| compound | symmetry | case | method | result |
|---|---|---|---|---|
| BaCuPSe4 | I-4 | on the lattice of BaCuPS4 | GGA-PBEsol | single-crystal elastic constant C11 51.85 GPa; single-crystal elastic constant C12 29.18 GPa; single-crystal elastic constant C13 40.95 GPa; single-crystal elastic constant C33 50.32 GPa; single-crystal elastic constant C44 -3.26 GPa |
| monoclinic Co2FeSe4 | C2/m, monoclinic | - | r²SCAN | formation energy -0.30 eV per atom |
| cubic Pd2ZrMg | Fm-3m, cubic | - | r²SCAN | bulk modulus B 132 GPa |
| monoclinic Ga2Si2O7 | C2/m, monoclinic | uniaxially strained by -1.2% along [001] | LDA | calculated Eg^dir 3.709 eV |